{"compound": "ThSbTe", "space_group": "I4/mmm", "method": "r2SCAN+rVV10", "formation energy [eV per atom]": -1.21}
{"compound": "BiBaTeS2", "space_group": "C2", "method": "r2SCAN+rVV10", "magnetic moment [μB per atom]": 0.00}
{"compound": "InMn4Y", "space_group": "F-43m", "method": "r²SCAN", "magnetic moment [μB per atom]": 0.00}
{"compound": "ZnScPS", "space_group": "P63mc", "method": "HSE06", "computed band gap [eV]": 1.32}
{"compound": "AlB2-type gadolinium diboride", "method": "r²SCAN", "shear modulus [GPa]": 122, "Young's modulus [GPa]": 287}
{"compound": "AlCa3P3", "space_group": "Pnma", "method": "HSE06", "computed least direct gap [eV]": 1.53}
{"compound": "MnLi2S2", "space_group": "Ibam", "method": "PBE", "magnetic moment [μB per atom]": 0.00}
{"compound": "Sr2CoOsO6", "space_group": "I4/m", "method": "r²SCAN", "formation energy [eV per atom]": -2.10}
{"compound": "NaCoRuCl6", "space_group": "P312", "method": "r2SCAN+U+rVV10", "volume [Å³ per atom]": 22.0}
{"compound": "Mn4La3CaO12", "space_group": "Pm", "method": "r²SCAN", "formation energy [eV per atom]": -2.93}
{"compound": "OsLi3O4", "space_group": "I4/mmm", "method": "r²SCAN", "density [g/cm³]": 6.71, "energy above competing phases [meV/atom]": 83, "cohesive energy [eV/atom]": 4.74}
{"compound": "Th3Fe", "space_group": "Pnma", "method": "LDA", "magnetic moment [μB per atom]": 0.00}
{"compound": "Li3Ni2In3O8", "space_group": "F222", "method": "r2SCAN+U", "volume [Å³ per atom]": 10.4}
{"compound": "ZrSb", "space_group": "P63/mmc", "method": "PBE", "density [g/cm³]": 6.92, "cohesive energy [eV/atom]": 5.10, "states at Fermi level [per eV per atom]": 0.75}
{"compound": "MgMn(BO3)2", "space_group": "R-3", "method": "r2SCAN+U", "largest atomic moment [μB]": 2.66, "magnetisation [T]": 0.00, "lead of parallel spins over the best other order [meV per magnetic atom]": -1}
{"compound": "RbCu2P", "space_group": "R-3m", "method": "HSE06", "formation energy [eV per atom]": -0.29}